Computed values

## CdIn2SnP4 (space group I-42m)
r2SCAN results
magnetization M: 0.00 μ_B/atom

## LiCu2Sn (space group P63/mmc)
r2SCAN results
calculated density: 7.00 g/cc
energy relative to the most stable decomposition products: 15 meV/atom
cohesive energy Ec: 3.34 eV/atom
DOS(EF): 0.21 per eV per atom

## HfNb2Te9 (space group P21/m)
vdW-DF-cx results
magnetization M: 0.00 μ_B/atom

## CaCdF4 (space group I41/amd)
r2SCAN results
εs: 7.6

## LiCuCl4 (space group P21/c)
strained cells' levels (r2SCAN, without spin-orbit coupling) results
electron deformation potential: 0.4 eV

## ScNb5C6 (space group P4/mmm), (110) surface
r2SCAN results
specific surface energy: 1.50 J/m²

## Cs8AuTl3In8 (space group R-3c)
r2SCAN results
V/N: 45.1 Å³ per atom

## NaAlO2 (sodium aluminate) (space group Ia-3d)
r2SCAN results
calculated density: 2.39 g/cc
cohesive energy Ec: 5.32 eV/atom
measured: NaAlO2 (β, Pna21): density = 2.693 g/cm³

## Cu2HgZn2Si2Te8 (space group P-4), temperature: 600, bands: hse06, carriers: holes, doping: 19
phonons at Γ and the response to a field (r2SCAN) results
ε_static as supplied to AMSET: 13.4
effective polar phonon frequency in energy units: 16 meV

## Bi2AsS2 (space group C2/m)
r2SCAN results
r2SCAN electron-phonon coupling constant λ at a doping of 0.1 holes per atom: 0.74
Allen–Dynes log-average phonon frequency (0.1 holes/atom, r2SCAN): 7.4 meV
superconducting critical temperature Tc at a hole doping of 0.1 per atom (anisotropic theory, r2SCAN): 3.5 K
superconducting Tc at 0.1 holes/atom (r2SCAN): 3.0 K

## Cs3VO4 (cesium orthovanadate) (space group Pnma), (111) surface
r2SCAN results
specific surface energy: 0.27 J/m²

## Rb7NbBi2Sb2 (space group P21), temperature: 300
Boltzmann equation in PET-MAD, on a structure that the potential relaxed and DFT didn't results
mean lattice thermal conductivity κL at 300 K (BTE, machine learning potential): 0.20 W/mK
lattice contribution to the thermal conductivity at 300 K, maximum over all directions (Boltzmann transport, machine-learnt potential): 0.20 W/mK
lattice thermal conductivity along the least conductive direction at 300 K (BTE, machine-learned potential): 0.19 W/mK
anisotropy factor κ_lat(max)/κ_lat(min) at T = 300 K from the BTE with MLIP force constants: 1.06
isotropic average of κl at 300 K in the absence of isotopic disorder (MLFF-based Boltzmann transport calculation): 0.20 W/mK
mean frequency-normalised phonon linewidth at 300 K from MLIP-based Boltzmann transport: 5.24 %